Q: What does DFT-HSE06 give for SrReO3 (Pm-3m)?
A: The computed minimum vertical gap between the valence and conduction bands is 2.82 eV and the theoretical density is 8.53 g/cm3.

Q: What does r²SCAN+rVV10 with independent particles and HSE06's gap, at long wavelengths give for As2O3 (Fdd2) (gap: HSE06, wavelength: 589, thickness: 500)?
A: The zero-frequency IPA refractive index n(0) is 1.83 and the Δn(ω→0) in the IPA is 0.102.
In the lab, As2O3 (claudetite) shows a refractive index of 1.92 (biaxial crystal). In the lab, As2O3 (claudetite, P21/c) shows a size of the birefringence of 0.14 (greatest minus least index).

Q: What does DFT-r2SCAN give for LiIrPb (Pnma)?
A: The atomic volume is 18.9 Å^3/atom.

Q: What does r²SCAN+rVV10 give for KTiCl3 (No. 194)?
A: The formation energy from the elements is -2.05 eV atom⁻¹.

Q: What does DFT-r2SCAN give for PaNiSi (No. 109)?
A: The theoretical density is 10.00 g/cm3, the E_coh is 5.95 eV atom⁻¹ and the electronic DOS g(EF) is 0.92 per eV per atom.

Task: estimate the DFT-HSE06 result for BaGa2Te4 (No. 82).
Answer: computed minimum vertical gap between the valence and conduction bands 2.38 eV

Task: estimate the r²SCAN+U result for MnTiF7 (Imma).
Answer: formation energy from the elements -3.15 eV atom⁻¹

Q: What does DFT-r2SCAN give for Ni4CuAl3 (R-3m)?
A: The shear modulus is 54 GPa and the Young's modulus E is 146 GPa.